Simulation summary

## substoichiometric polar Pca2_1 Hf0.5Zr0.5O2 with uncompensated oxygen vacancies occupying 1.56% of the O sublattice, (001) thin film, in-plane biaxial strain 0%, one Hf16Zr16O63 quasirandom supercell, homogeneous ferroelectric switching along the polar/spacer layer-exchange path
r2SCAN+rVV10 results
average relative displacement of anions and cations on polarization reversal: 0.578 angstrom
average dynamical charge per anion along the switching path: -1.99 e

## AlN (wurtzite), Zn content 8.33% and Hf content 8.33% of cation sites, film orientation (0001), biaxial strain -3%, one Al40Zn4Hf4N48 SQS, switching path: uniform, via layered hexagonal
r2SCAN+rVV10 results
average relative displacement of anions and cations on polarization reversal: 1.275 angstrom
average dynamical charge per anion along the switching path: -2.90 e